amorphous In-Ga-Zn oxide (In:Ga:Zn = 2:1:2), O atom (of those within 4 Å) whose 1s level changes most at an O vacancy (charge 0); LAK with a full core hole on r2SCAN geometries (remark: such values missed their lab check; a learned potential made the glass; some sites may ionize in a larger cell); onset of the O K-edge absorption (where the cross-section reaches 0.25 Mb, with 1 eV broadening, calibrated to ZnO's measured peak, mean over 16 sites): 531.81 eV; onset of the O K-edge absorption (where the cross-section reaches 0.25 Mb, with 1 eV broadening, calibrated to ZnO's measured peak, lowest of 16 sites): 530.98 eV; onset of the O K-edge absorption (where the cross-section reaches 0.25 Mb, with 1 eV broadening, calibrated to ZnO's measured peak, highest of 16 sites): 532.43 eV; scatter (1σ) of the onset of the O K-edge absorption (over 16 sites): 0.54 eV; onset of the O K-edge absorption (where the cross-section reaches 0.25 Mb, with 1 eV broadening, calibrated to ZnO's measured peak, mean over the 4 sites where it's bonded to 2 Ga and 1 Zn): 532.38 eV; onset of the O K-edge absorption (where the cross-section reaches 0.25 Mb, with 1 eV broadening, calibrated to ZnO's measured peak, mean over the 4 sites where it's bonded to 2 In and 2 Zn): 531.50 eV
bilayer van der Waals heterostructure of SnS2 on GaS in the antiparallel AbbA CbA configuration, stacking order: bottom → top, anions: uppercase, in-plane lattices: strained to match; rev-vdW-DF2 (remark: not checked against measurements); electrostatic potential step (vacuum above minus below): -49.4 mV; interlayer shear mode of rigid layers: 18.4 cm-1; interlayer breathing mode of rigid layers: 30.8 cm-1
In4AsP3 in P-43m, interstitial Ru, an ordered alloy; r2SCAN+rVV10 with HSE06 band edges (remark: a lower state may be missing; less sure for a partly filled d or f shell); transition level above valence band (+2/+1): 0.30 eV; transition level below conduction band (+2/+1): 0.85 eV; transition level above valence band (+1/0): 0.68 eV; transition level below conduction band (+1/0): 0.46 eV
Al(iBu)3 adsorbed on α-cristobalite SiO2(101) with 4.9 single silanols per nm², non-dissociative adsorption, θ = 0.61 nm⁻²; rev-vdW-DF2//r2SCAN+rVV10 (remark: the same calculation in r2SCAN+rVV10 missed its lab check); adsorption energy (negative if bound): -1.25 eV
gaseous AlMe(NH3), name: ammine(methyl)aluminium; ωB97M-V//ωB97X-D3(BJ); Al 3s share of the orbital emptied by vertical ionization: 44 %; Al 3p share of the orbital emptied by vertical ionization: 26 %; C 2p share of the orbital emptied by vertical ionization: 15 %; H 1s share of the orbital emptied by vertical ionization: 4 %; share of the orbital emptied by vertical ionization that lies outside the free atoms' occupied shells: 5 %; root-mean-square radius of the orbital emptied by vertical ionization: 1.9 Å
one Fe atom on free-standing monolayer 1H-MoS2 with O substituting both S atoms of one column; RPBE on r2SCAN+rVV10 geometries (remark: the same calculation in r2SCAN+rVV10 missed its lab check; a site away from the opening is lower); binding energy (at its deepest site, against the free atom, positive if bound): 1.37 eV; energy relative to an adatom on the pristine sheet (at its deepest site): 0.20 eV
bare W(110), Mo atom (in Cl3MoO; bonded to O and 3 Cl, and to 2 W of the surface) of the adsorbed product of the step MoOCl4 → MoOCl3* + Cl*, coverage 0.88 per nm²; r2SCAN on r2SCAN+rVV10 geometries (remark: not fully relaxed in its magnetic state; the product may have lower forms); Bader charge of Mo (ground state): 0.97 e; Bader charge of Mo (with the core hole, counting its charge): 0.60 e; adsorbate's gain of Bader electrons with the core hole (which overstates the charge transfer): 1.19
Ti on the Si site at the (113) twin boundary in C54 TiSi2, one antisite atom per 0.72 nm², with a the shortest axis and c the longest; r2SCAN meta-GGA (remark: not checked against measurements); segregation energy from a substitutional site in bulk TiSi2 (negative if bound) (most stable site): -1.84 eV
RhAl in Pm-3m, point defect Cu_Al; PBEsol + defect scattering theory (remark: not checked against measurements; may not be converged with the cell's size); residual resistivity in the dilute limit: 3.53 μΩ cm per at.%
CH2CHC adsorbed on the Ru(10-11) surface; rev-vdW-DF2; net Bader charge on the adsorbate: -0.73 e; work function change on adsorption (one adsorbate per 0.93 nm²): -0.51 eV; highest harmonic wavenumber of the adsorbate: 3022 cm-1
RuAl in Pm-3m, vacancy-assisted palladium migration, substitutional on the Ru site, paired with a Ru vacancy, chemical potentials limited by the elemental phases or spontaneous vacancy formation, competing compounds neglected; optB86b-vdW on r2SCAN geometries (remark: the same calculation in r2SCAN missed its lab check; diffusion in real samples may be far faster); activation energy of diffusion with equilibrium vacancies (Ru-rich): 3.84 eV; activation energy of diffusion with equilibrium vacancies (Al-rich): 2.59 eV
Mg at the Σ11 (113)[1-10] symmetric tilt grain boundary in fcc Cu, 1.18 solute atoms per nm²; DFT (PBEsol) (remark: the same calculation in r2SCAN missed its lab check); segregation energy from its most stable site in bulk Cu (negative if bound) (most stable site): -0.26 eV